Crystal & Symmetry & measured & Method & Result \\
\hline
CsFeO2 & P41212 & - & r2SCAN+U & density 4.88 g/cm³ \\
Ba3FeO7Os & Amm2 & - & r2SCAN+U & density 6.08 g/cm³; energy above competing phases 159 meV/atom \\
CsNa5O3 & P4/nmm & - & DFT-PBE & density 3.06 g/cm³; cohesive energy 2.87 eV/atom \\
paratellurite (tellurium dioxide) & - & density = 6 g/cm³ (paratellurite, 293 K), cohesive energy = 241.8 kcal/mol & r2SCAN+rVV10 & density 6.06 g/cm³; energy above competing phases -64 meV/atom; cohesive energy 3.85 eV/atom \\
CsY2F7 & Cmmm & - & DFT-r2SCAN & density 4.49 g/cm³; energy above competing phases 69 meV/atom; cohesive energy 5.64 eV/atom \\
FeLa2O6Sc & R-3 & - & r2SCAN+U & density 6.18 g/cm³; energy above competing phases 31 meV/atom \\
BaMnCuSb2 & I-4m2 & - & DFT-PBE & density 6.36 g/cm³; energy above competing phases 61 meV/atom; cohesive energy 3.34 eV/atom; states at Fermi level 0.28 per eV per atom \\
F6FeKNi & P42/mmc & - & r2SCAN+U & density 3.62 g/cm³; energy above competing phases 27 meV/atom \\
AgTe6Zr3 & R-3 & - & r2SCAN+rVV10 & density 6.58 g/cm³; energy above competing phases 30 meV/atom; cohesive energy 4.53 eV/atom; states at Fermi level 0.36 per eV per atom \\
CoFe2Mn & F-43m & - & DFT-r2SCAN & density 7.81 g/cm³; cohesive energy 4.32 eV/atom; states at Fermi level 0.94 per eV per atom \\
Al3CuLi4O8 & R-3m & - & DFT-r2SCAN & density 3.83 g/cm³; energy above competing phases 9 meV/atom; cohesive energy 5.27 eV/atom \\
CaCdH4O8Si2 & P1 & - & DFT-r2SCAN & density 3.66 g/cm³; energy above competing phases 27 meV/atom; cohesive energy 4.91 eV/atom \\
potassium tetrachlorochromate(II) & Cmce & - & DFT-r2SCAN & density 2.36 g/cm³; energy above competing phases -7 meV/atom; cohesive energy 3.39 eV/atom \\
Cs4CuNiS4 & I222 & - & DFT-r2SCAN & density 4.14 g/cm³; energy above competing phases 48 meV/atom; cohesive energy 3.28 eV/atom \\
Cl5CsLa2 & I4/mcm & - & DFT-r2SCAN & density 4.00 g/cm³; energy above competing phases 53 meV/atom; cohesive energy 4.28 eV/atom \\
AlCsTe3 & P21/c & - & r2SCAN+rVV10 & density 4.59 g/cm³; energy above competing phases 8 meV/atom; cohesive energy 3.20 eV/atom \\
Ba2CuInLaO7 & I4mm & - & DFT-r2SCAN & density 6.73 g/cm³; energy above competing phases 53 meV/atom; cohesive energy 5.12 eV/atom; states at Fermi level 0.19 per eV per atom \\
As2O3 & P-3m1 & As2O3 (amorphous): density = 3738 kg/m³ (298 K); As2O3 (phase not stated): cohesive energy = 4.16 eV per atom (heats of formation) & DFT-PBE & density 5.51 g/cm³; energy above competing phases 601 meV/atom; cohesive energy 3.66 eV/atom \\
Cs4MoO4(O2) & C2 & - & DFT-r2SCAN & density 4.09 g/cm³; energy above competing phases 64 meV/atom; cohesive energy 4.12 eV/atom \\
CoLi2S2 & I-4m2 & - & r2SCAN+rVV10 & density 2.78 g/cm³; energy above competing phases 178 meV/atom; cohesive energy 3.80 eV/atom \\
Ag2BaSe4Ti & P2/c & - & DFT-r2SCAN & density 4.98 g/cm³; cohesive energy 3.96 eV/atom \\
CuS2Sm & P21/c & - & DFT-PBE & density 5.90 g/cm³; energy above competing phases -26 meV/atom \\
HSeY & P-6m2 & - & r2SCAN+rVV10 & density 5.67 g/cm³; energy above competing phases -109 meV/atom; cohesive energy 4.82 eV/atom \\
cobalt tetrafluoride & I41/a & - & r2SCAN+U & density 3.61 g/cm³ \\
(C2H6O)(Cl2) & C2/c & - & r2SCAN+D4 & density 1.42 g/cm³; energy above competing phases 306 meV/atom \\
CuLiPd2 & Fm-3m & - & DFT-PBE & density 8.67 g/cm³; energy above competing phases -15 meV/atom; cohesive energy 3.43 eV/atom; states at Fermi level 0.40 per eV per atom \\
Al3Hf2Pt3 & P63/mmc & - & DFT-PBE & density 12.74 g/cm³; energy above competing phases 245 meV/atom; cohesive energy 5.75 eV/atom; states at Fermi level 0.44 per eV per atom \\
Pb3Ta4O13 & R3m & - & DFT-r2SCAN & density 8.70 g/cm³; cohesive energy 6.50 eV/atom \\
Al4Mn3N10Si3 & C2 & - & DFT-r2SCAN & density 3.94 g/cm³; energy above competing phases 47 meV/atom; cohesive energy 5.53 eV/atom \\
MoO3-II & P21/m & MoO3 (Pnma): density = 4.696 g/cm³ (299 K); MoO3 (orthorhombic, Pnma): cohesive energy = 5.535 eV per atom (atomization energy at 0 K) & r2SCAN+rVV10 & density 4.84 g/cm³; energy above competing phases 24 meV/atom; cohesive energy 5.71 eV/atom \\
CeZnSi & P63/mmc & - & DFT-PBE & density 6.17 g/cm³; energy above competing phases -37 meV/atom; cohesive energy 3.91 eV/atom; states at Fermi level 1.72 per eV per atom \\
BeCu2O16Re4 & I4122 & - & DFT-r2SCAN & density 2.07 g/cm³; energy above competing phases 62 meV/atom; cohesive energy 5.41 eV/atom \\